Simulation summary

compound; symmetry; system; functional; remark; work function Φ [eV]
Au6BaGe(11-20); R-3m; film thickness 10.2 Å; HSE; -; 4.42
Al2PtBa2(11-20); R-3m; film thickness 4.3 Å; HSE; -; 2.43
Al3Rh(0001); P6_3/mmc; film thickness 15.5 Å; BLYP; -; 3.68
Al8Cu(110); I4/mmm; film thickness 11.9 Å; HSE; -; 4.48
Ni2PdB(001); Cmcm; film thickness 6.6 Å; optB88-vdW; -; 4.10
InCaN; -; (100) film, thickness ≈ 11 Å, indices referred to the ordered cell, Tl substituted for the outermost In; HSE; -; 3.24
V3NbTe8; R-3m; sheet, 2-layer; r²SCAN+rVV10; doubtful: the cells may differ in a second way, such as a distortion that only some of them made, so their differences needn't come from the stated change; 5.05
ZrNiP2(100); P4/nmm; film thickness 5.4 Å; r²SCAN; -; 4.34